Relaxed structures from a DFT study of atomic H adsorbed on Al/Ni-terminated NiAl(110) precovered with 4.3 N(CH3)2 per nm²

They can include metastable forms and reference structures, such as a clean host or a free molecule. Learned potentials proposed many of the starting structures, and made any amorphous part.

A slab (Al32C8H25N4Ni32), relaxed in rev-vdW-DF2 with the first 32 atoms held:
101
Lattice="9.9787 0 0 -3.3262 9.408 0 0 0 22.5" pbc="T T F"
Ni 0 0 6
Al 2.495 0 6
Ni 4.989 0 6
Al 7.484 0 6
Al -0.832 2.352 6
Ni 1.663 2.352 6
Al 4.158 2.352 6
Ni 6.652 2.352 6
Ni -1.663 4.704 6
Al 0.832 4.704 6
Ni 3.326 4.704 6
Al 5.821 4.704 6
Al -2.495 7.056 6
Ni 0 7.056 6
Al 2.495 7.056 6
Ni 4.989 7.056 6
Al 0.832 1.176 8.037
Ni 3.326 1.176 8.037
Al 5.821 1.176 8.037
Ni 8.316 1.176 8.037
Ni 0 3.528 8.037
Al 2.495 3.528 8.037
Ni 4.989 3.528 8.037
Al 7.484 3.528 8.037
Al -0.832 5.88 8.037
Ni 1.663 5.88 8.037
Al 4.158 5.88 8.037
Ni 6.653 5.88 8.037
Ni -1.663 8.232 8.037
Al 0.832 8.232 8.037
Ni 3.326 8.232 8.037
Al 5.821 8.232 8.037
Al 4.151 2.298 10.031
Al -0.773 2.375 10.04
Ni 6.682 2.388 10.025
Ni 3.291 4.682 10.036
Al 7.478 6.982 10.033
Ni 0.045 7.105 10.038
Al 2.555 7.088 10.005
Ni 6.621 9.355 10.026
Al 2.5 0.011 10.052
Ni 1.715 2.382 10.125
Ni 8.315 4.64 10.125
Al 0.835 4.696 10.078
Al 5.84 4.699 10.052
Ni 5.03 7.074 10.14
Ni 1.653 9.355 10.124
Al 4.154 9.387 10.06
Ni 8.357 1.244 11.888
Ni 4.929 3.444 11.896
Ni 1.751 6.026 11.911
Ni -1.735 8.15 11.883
Al 0.803 1.109 11.99
Al 5.878 1.214 11.999
Al 4.178 5.778 12.003
Al -0.771 5.912 11.999
Ni 3.304 1.154 12.085
Ni 0.05 3.552 12.114
Ni 6.643 5.801 12.1
Ni 3.371 8.236 12.14
Al 2.523 3.494 12.317
Al 7.56 3.5 12.314
Al 5.86 8.165 12.316
Al 0.81 8.269 12.27
H 2.307 7.207 12.939
N 1.356 3.584 13.882
N 7.024 4.542 13.874
N 4.749 8.329 13.898
N 0.349 9.262 13.873
H 8.363 1.024 14.098
H 5.141 3.553 14.08
H -1.557 8.323 14.088
H 1.199 1.486 14.235
H 1.534 5.687 14.181
H 5.571 0.738 14.273
H -1.083 5.471 14.289
H 4.501 6.252 14.293
C 8.232 0.123 14.726
C 5.954 3.97 14.705
C -0.717 8.688 14.708
C 4.672 0.381 14.801
C 1.189 2.443 14.78
C 1.493 4.755 14.763
C 7.991 5.117 14.808
C 4.531 7.219 14.822
H 0.231 2.507 15.33
H 6.354 3.148 15.335
H -0.329 7.829 15.293
H 2.216 0.017 15.432
H 9.123 0.028 15.38
H 7.357 0.283 15.383
H 4.267 1.231 15.383
H 2.423 4.679 15.363
H 5.517 4.723 15.384
H 7.558 5.978 15.351
H 3.575 7.334 15.368
H 2.012 2.398 15.524
H 0.65 4.823 15.474
H 1.677 9.009 15.518
H 8.316 4.365 15.557
H 5.348 7.155 15.569

A slab (Al32C8H25N4Ni32), relaxed in rev-vdW-DF2 with the first 32 atoms held:
101
Lattice="9.9787 0 0 -3.3262 9.408 0 0 0 22.5" pbc="T T F"
Ni 0 0 6
Al 2.495 0 6
Ni 4.989 0 6
Al 7.484 0 6
Al -0.832 2.352 6
Ni 1.663 2.352 6
Al 4.158 2.352 6
Ni 6.652 2.352 6
Ni -1.663 4.704 6
Al 0.832 4.704 6
Ni 3.326 4.704 6
Al 5.821 4.704 6
Al -2.495 7.056 6
Ni 0 7.056 6
Al 2.495 7.056 6
Ni 4.989 7.056 6
Al 0.832 1.176 8.037
Ni 3.326 1.176 8.037
Al 5.821 1.176 8.037
Ni 8.316 1.176 8.037
Ni 0 3.528 8.037
Al 2.495 3.528 8.037
Ni 4.989 3.528 8.037
Al 7.484 3.528 8.037
Al -0.832 5.88 8.037
Ni 1.663 5.88 8.037
Al 4.158 5.88 8.037
Ni 6.653 5.88 8.037
Ni -1.663 8.232 8.037
Al 0.832 8.232 8.037
Ni 3.326 8.232 8.037
Al 5.821 8.232 8.037
Al -0.81 2.364 10.026
Al 4.19 2.386 10.003
Ni 6.702 2.414 10.022
Al 0.795 4.683 9.998
Al 5.812 4.72 9.982
Ni 4.941 7.038 10.016
Al 4.132 9.398 10.047
Ni 0.015 0.034 10.077
Ni 1.701 2.348 10.139
Ni 3.288 4.689 10.057
Ni 8.277 4.693 10.067
Al -2.498 7.071 10.079
Ni -0.019 7.083 10.109
Al 2.463 7.07 10.067
Al -0.858 9.404 10.11
Ni 1.64 9.381 10.074
Ni 8.348 1.207 11.898
Ni 3.457 1.279 11.88
Ni 0.012 3.519 11.944
Ni 5.072 3.591 11.934
Ni 1.606 5.732 11.88
Al 5.894 1.264 11.997
Ni 6.6 5.8 11.953
Al 4.109 5.885 12.049
Al 5.752 8.192 12.004
Al -0.863 5.867 12.13
Ni -1.691 8.2 12.133
Ni 3.311 8.203 12.093
Al 0.821 8.256 12.243
Al 0.805 1.188 12.314
Al 2.531 3.505 12.532
Al 7.578 3.492 12.616
H 5.552 4.882 12.907
N 2.041 8.206 13.78
N -2.103 9.4 13.813
H 3.19 0.772 14.033
H 1.771 6.094 13.98
H 5.543 0.885 14.264
H 5.869 8.789 14.265
N 2.561 3.544 14.395
N 7.561 3.577 14.476
C 2.414 0.259 14.631
H 4.65 3.31 14.576
H 0.478 3.796 14.586
H 6.949 5.585 14.621
C 2.039 6.977 14.59
H 8.194 1.59 14.687
C -3.121 8.896 14.747
C 2.332 9.294 14.721
H 3.035 6.786 15.036
H -0.492 8.725 15.028
H 3.366 9.213 15.098
C 3.757 3.467 15.204
C 1.38 3.702 15.214
H 7.149 7.912 15.155
C 7.93 2.459 15.312
C 7.285 4.756 15.264
H 1.3 7.058 15.411
H 2.162 0.915 15.485
H 0.073 0.194 15.589
H 1.648 9.259 15.591
H 3.915 4.399 15.791
H -1.792 5.101 15.817
H 3.704 2.637 15.942
H 1.235 2.837 15.897
H 1.444 4.6 15.866
H 7.099 2.165 15.99
H 8.801 2.692 15.96
H 6.495 4.566 16.021

A slab (Al32C8H25N4Ni32), relaxed in rev-vdW-DF2 with the first 32 atoms held:
101
Lattice="9.9787 0 0 -3.3262 9.408 0 0 0 22.5" pbc="T T F"
Ni 0 0 6
Al 2.495 0 6
Ni 4.989 0 6
Al 7.484 0 6
Al -0.832 2.352 6
Ni 1.663 2.352 6
Al 4.158 2.352 6
Ni 6.652 2.352 6
Ni -1.663 4.704 6
Al 0.832 4.704 6
Ni 3.326 4.704 6
Al 5.821 4.704 6
Al -2.495 7.056 6
Ni 0 7.056 6
Al 2.495 7.056 6
Ni 4.989 7.056 6
Al 0.832 1.176 8.037
Ni 3.326 1.176 8.037
Al 5.821 1.176 8.037
Ni 8.316 1.176 8.037
Ni 0 3.528 8.037
Al 2.495 3.528 8.037
Ni 4.989 3.528 8.037
Al 7.484 3.528 8.037
Al -0.832 5.88 8.037
Ni 1.663 5.88 8.037
Al 4.158 5.88 8.037
Ni 6.653 5.88 8.037
Ni -1.663 8.232 8.037
Al 0.832 8.232 8.037
Ni 3.326 8.232 8.037
Al 5.821 8.232 8.037
Ni 0.04 0.048 10.019
Al 2.516 0.019 10.018
Al 7.516 0.025 9.961
Al 4.123 2.333 10.003
Ni 1.637 2.351 10.049
Al 9.137 2.36 10.024
Ni 8.262 4.693 10.006
Al 7.47 7.035 10.045
Ni 6.607 2.32 10.068
Al 0.828 4.727 10.068
Ni 3.307 4.735 10.105
Al 5.799 4.706 10.069
Ni 4.961 7.033 10.078
Ni 0.016 7.098 10.085
Al 2.467 7.057 10.125
Ni 5.044 0.004 10.17
Ni 3.304 1.169 11.944
Ni 8.331 1.169 11.937
Ni 4.93 3.398 11.883
Ni -0.031 3.493 11.928
Ni -1.62 8.284 11.896
Ni 3.491 8.368 11.889
Al -0.91 5.834 12.005
Al 5.945 8.267 11.975
Al 2.461 3.517 12.129
Al 7.5 3.48 12.091
Ni 1.62 5.844 12.143
Ni 6.625 5.815 12.097
Al 4.133 5.906 12.241
Al 0.812 8.247 12.324
Al 0.854 1.186 12.588
Al 5.794 1.184 12.56
H 4.426 9.319 12.879
N 5.359 5.835 13.777
N 1.193 7.047 13.828
H 5.058 3.725 13.98
H 3.168 7.773 14.102
H -0.843 6.498 14.234
H 5.574 7.919 14.265
N 5.77 1.186 14.423
N 0.786 1.281 14.447
H 3.67 1.333 14.53
H 0.109 3.271 14.497
C 5.339 4.606 14.587
H 7.863 1.127 14.693
C 0.137 6.574 14.739
C 5.665 6.918 14.719
C 2.37 7.279 14.678
H -1.868 8.727 14.743
H 6.331 4.401 15.032
H 2.757 6.324 15.079
H 6.694 6.819 15.103
C 4.551 1.297 15.193
C 0.459 2.481 15.184
H 0.389 5.584 15.157
C 1.139 0.195 15.329
C 6.934 1.191 15.28
H 4.601 4.699 15.409
H 2.111 7.933 15.531
H 4.973 6.895 15.584
H 0.004 7.287 15.574
H 1.34 2.874 15.739
H 4.54 2.21 15.829
H 4.425 0.438 15.887
H 6.986 2.119 15.89
H -0.341 2.3 15.931
H 6.919 0.344 16.002
H 1.968 0.471 16.014
H -3.043 9.303 15.973

A slab (Al32C8H25N4Ni32), relaxed in rev-vdW-DF2 with the first 32 atoms held:
101
Lattice="9.9787 0 0 -3.3262 9.408 0 0 0 22.5" pbc="T T F"
Ni 0 0 6
Al 2.495 0 6
Ni 4.989 0 6
Al 7.484 0 6
Al -0.832 2.352 6
Ni 1.663 2.352 6
Al 4.158 2.352 6
Ni 6.652 2.352 6
Ni -1.663 4.704 6
Al 0.832 4.704 6
Ni 3.326 4.704 6
Al 5.821 4.704 6
Al -2.495 7.056 6
Ni 0 7.056 6
Al 2.495 7.056 6
Ni 4.989 7.056 6
Al 0.832 1.176 8.037
Ni 3.326 1.176 8.037
Al 5.821 1.176 8.037
Ni 8.316 1.176 8.037
Ni 0 3.528 8.037
Al 2.495 3.528 8.037
Ni 4.989 3.528 8.037
Al 7.484 3.528 8.037
Al -0.832 5.88 8.037
Ni 1.663 5.88 8.037
Al 4.158 5.88 8.037
Ni 6.653 5.88 8.037
Ni -1.663 8.232 8.037
Al 0.832 8.232 8.037
Ni 3.326 8.232 8.037
Al 5.821 8.232 8.037
Al 2.516 0.015 9.989
Al 7.514 0.025 9.988
Ni 0.063 0.054 10.024
Al 4.12 2.32 10.011
Ni 6.61 2.333 10.049
Al 9.137 2.368 10.014
Ni 8.262 4.7 10.007
Ni 1.633 2.336 10.066
Al 0.831 4.727 10.059
Ni 3.309 4.724 10.105
Al 5.797 4.703 10.083
Al 2.476 7.042 10.098
Ni 4.968 7.023 10.07
Ni 0.019 7.107 10.098
Al 7.464 7.051 10.066
Ni 1.694 9.399 10.154
Ni 8.34 1.196 11.911
Ni 4.924 3.361 11.89
Ni -0.033 3.515 11.922
Ni -1.608 8.336 11.923
Ni 3.457 8.321 11.871
Ni 3.279 1.128 11.967
Al -0.91 5.845 12.003
Al 5.898 8.306 11.993
Al 2.466 3.501 12.136
Al 7.494 3.488 12.082
Ni 1.635 5.825 12.127
Ni 6.641 5.831 12.099
Al 4.15 5.891 12.238
Al 0.887 8.205 12.281
Al 5.854 1.152 12.536
Al 0.771 1.236 12.623
H -0.693 9.3 12.927
N 5.378 5.831 13.772
N 1.213 7.048 13.815
H 5.113 3.715 13.967
H 3.195 7.767 14.061
H -0.825 6.519 14.229
H 5.528 7.918 14.262
N 5.832 1.159 14.398
N 0.767 1.33 14.481
H 0.067 3.314 14.51
H 7.926 0.989 14.569
H 3.752 1.435 14.588
C 5.379 4.599 14.578
C 2.399 7.276 14.65
C 0.155 6.602 14.732
C 5.66 6.92 14.717
H -1.896 8.774 14.817
H 6.375 4.408 15.022
H 2.787 6.322 15.052
H 6.696 6.852 15.09
C 7.031 1.097 15.205
C 4.65 1.313 15.216
C 0.425 2.535 15.205
H 0.401 5.619 15.173
C 1.114 0.257 15.381
H 4.639 4.675 15.4
H 2.155 7.938 15.501
H 4.979 6.871 15.588
H 0.026 7.333 15.554
H 7.155 2.017 15.816
H 1.302 2.945 15.755
H 7.009 0.246 15.921
H 4.487 0.438 15.881
H 4.726 2.198 15.886
H -0.372 2.353 15.955
H -3.072 9.376 16.026
H 1.941 0.542 16.065

A slab (Al32C8H24N4Ni32), relaxed in rev-vdW-DF2 with the first 32 atoms held:
100
Lattice="9.9787 0 0 -3.3262 9.408 0 0 0 22.5" pbc="T T F"
Ni 0 0 6
Al 2.495 0 6
Ni 4.989 0 6
Al 7.484 0 6
Al -0.832 2.352 6
Ni 1.663 2.352 6
Al 4.158 2.352 6
Ni 6.652 2.352 6
Ni -1.663 4.704 6
Al 0.832 4.704 6
Ni 3.326 4.704 6
Al 5.821 4.704 6
Al -2.495 7.056 6
Ni 0 7.056 6
Al 2.495 7.056 6
Ni 4.989 7.056 6
Al 0.832 1.176 8.037
Ni 3.326 1.176 8.037
Al 5.821 1.176 8.037
Ni 8.316 1.176 8.037
Ni 0 3.528 8.037
Al 2.495 3.528 8.037
Ni 4.989 3.528 8.037
Al 7.484 3.528 8.037
Al -0.832 5.88 8.037
Ni 1.663 5.88 8.037
Al 4.158 5.88 8.037
Ni 6.653 5.88 8.037
Ni -1.663 8.232 8.037
Al 0.832 8.232 8.037
Ni 3.326 8.232 8.037
Al 5.821 8.232 8.037
Ni 0.048 0.044 10.008
Al 2.511 0.017 10.025
Al 7.512 0.025 9.997
Al 4.125 2.331 10.002
Al -0.836 2.364 10.015
Ni 8.265 4.696 10.008
Ni 6.611 2.332 10.051
Ni 1.636 2.351 10.053
Al 0.832 4.729 10.064
Ni 3.311 4.734 10.103
Al 5.802 4.705 10.074
Ni 4.963 7.021 10.067
Al 7.46 7.042 10.052
Ni 0.016 7.095 10.077
Al 2.467 7.053 10.098
Ni 1.701 9.406 10.147
Ni 3.319 1.168 11.944
Ni 8.366 1.193 11.914
Ni 4.942 3.379 11.884
Ni -0.017 3.501 11.925
Ni -1.633 8.276 11.899
Ni 3.45 8.31 11.878
Al -0.898 5.84 12.006
Al 5.895 8.302 11.993
Al 2.474 3.518 12.132
Al 7.509 3.482 12.09
Ni 6.645 5.82 12.094
Ni 1.647 5.861 12.126
Al 4.156 5.891 12.245
Al 0.801 8.25 12.321
Al 5.863 1.151 12.523
Al 0.857 1.183 12.587
N 5.385 5.834 13.777
N 1.219 7.053 13.817
H 5.12 3.719 13.978
H 3.19 7.816 14.044
H -0.796 6.463 14.261
H 5.544 7.922 14.262
N 5.845 1.169 14.385
N 0.836 1.278 14.447
H 0.152 3.265 14.52
H 7.941 1.041 14.567
H 3.755 1.36 14.553
C 5.386 4.604 14.586
C 2.412 7.302 14.638
C 0.192 6.558 14.747
C 5.671 6.924 14.718
H -1.817 8.72 14.717
H 6.381 4.416 15.031
H 2.826 6.353 15.024
H 6.707 6.853 15.09
C 7.04 1.134 15.198
C 4.653 1.295 15.191
C 0.509 2.47 15.197
H 0.471 5.571 15.157
C 1.201 0.184 15.316
H 4.646 4.683 15.407
H 2.164 7.949 15.5
H 4.99 6.88 15.589
H 0.063 7.267 15.588
H 7.146 2.058 15.808
H 4.682 2.2 15.837
H 1.391 2.861 15.752
H 7.031 0.284 15.916
H 4.524 0.432 15.879
H -0.286 2.277 15.947
H 2.043 0.454 15.988
H -2.971 9.289 15.971
